B<sub>4</sub>PAs<sub>2</sub>Sb [Cm], neutral antisite P on the Sb sublattice (PSb), 48-atom cell by DFT-r2SCAN → mean outward relaxation of the nearest neighbours around the defect -0.204 Å, largest displacement of a host atom 0.208 Å
HfSiC<sub>2</sub> [P3m1], neutral antisite Si on the Hf sublattice (SiHf) (site 3 of 4), 48-atom cell by DFT-r2SCAN → mean outward relaxation of the nearest neighbours around the defect -0.210 Å, largest displacement of a host atom 0.309 Å
In<sub>2</sub>Al<sub>2</sub>N<sub>3</sub>As [Pm], neutral antisite Al on the In sublattice (AlIn) (site 2 of 4), 32-atom cell by DFT-r2SCAN → mean outward relaxation of the nearest neighbours around the defect -0.192 Å, largest displacement of a host atom 0.215 Å
La<sub>2</sub>Cu<sub>3</sub>Ga<sub>4</sub>Al [P-4m2], neutral Cu vacancy (VCu) (4-fold site), 30-atom cell by DFT-r2SCAN → mean outward relaxation of the nearest neighbours around the defect 0.078 Å, largest displacement of a host atom 0.159 Å
In2GaP3 [P-4m2], neutral P vacancy (site 4 of 4), 24-atom cell by DFT-r2SCAN → mean outward relaxation of the nearest neighbours around the defect -0.253 Å, largest displacement of a host atom 0.261 Å
CuGaCl<sub>2</sub>I<sub>2</sub> [P1], neutral Ga vacancy (VGa), 36-atom cell by DFT-r2SCAN → mean outward relaxation of the nearest neighbours around the defect 0.419 Å, largest displacement of a host atom 1.737 Å
Ti<sub>6</sub>VMoC<sub>4</sub> [R3m], neutral C vacancy (Vac<sub>C</sub>) (next to 1 Mo, 4 Ti and 1 V), 24-atom cell by DFT-r2SCAN → mean outward relaxation of the nearest neighbours around the defect 0.024 Å, largest displacement of a host atom 0.200 Å
Ca2BiO4 [Fd-3m], neutral O vacancy, 56-atom cell by DFT-r2SCAN → mean outward relaxation of the nearest neighbours around the defect 0.145 Å, largest displacement of a host atom 0.237 Å
NiCo<sub>2</sub>Te<sub>4</sub> [I4<sub>1</sub>/amd], neutral Ni vacancy (VNi), 28-atom cell by DFT-r2SCAN → mean outward relaxation of the nearest neighbours around the defect 0.022 Å, largest displacement of a host atom 0.023 Å
CsNiF<sub>3</sub> [R3m], neutral Cs vacancy (VCs) (site 1 of 2), 30-atom cell by DFT-r2SCAN (remark: doubtful: the cell, or its vacuum, may be too small for this result) → mean outward relaxation of the nearest neighbours around the defect 0.020 Å
La<sub>2</sub>Pt<sub>4</sub>NiGa<sub>3</sub> [P-4m2], neutral antisite Ni on the Pt sublattice (NiPt) (site 3 of 3), 30-atom cell by DFT-r2SCAN → mean outward relaxation of the nearest neighbours around the defect -0.190 Å, largest displacement of a host atom 0.301 Å
Cd4SSeTe2 [Pmm2], neutral Se-on-Te antisite, 32-atom cell by DFT-PBEsol → mean outward relaxation of the nearest neighbours around the defect -0.129 Å, largest displacement of a host atom 0.138 Å
Mo3Re2S7Te3 [Cm], neutral S-on-Re antisite (site 1 of 2), 30-atom cell by r2SCAN+rVV10 → mean outward relaxation of the nearest neighbours around the defect 0.137 Å, largest displacement of a host atom 0.319 Å
FeRh<sub>4</sub>CuGa<sub>2</sub> [P4/mmm], neutral Rh vacancy (VRh), 32-atom cell by DFT-r2SCAN → mean outward relaxation of the nearest neighbours around the defect -0.080 Å, largest displacement of a host atom 0.129 Å
Y2HfO5 [C2/c], neutral Y vacancy, 32-atom cell by DFT-HSE06 → mean outward relaxation of the nearest neighbours around the defect 0.243 Å, largest displacement of a host atom 0.738 Å
Rb2ScInBr6 [R-3], neutral Rb vacancy, 30-atom cell by DFT-HSE06 → mean outward relaxation of the nearest neighbours around the defect 0.221 Å, largest displacement of a host atom 0.491 Å